Simulation summary

Task: estimate the r²SCAN+rVV10 result for a surface Ga atom (bonded to 5 O; 1.7 Å below the adsorbate-free surface's top heavy atom) beside reacted AlCl3 (split into AlCl2 (on Ga and O) and Cl (on Ga)) on bare β-Ga2O3(010) (coverage 0.73 per nm²) (remark: the surface is metastable, as it has a lower form; other products may be lower).
Answer: shortest bond length Ga-O 1.84 Å and longest bond length Ga-O 2.08 Å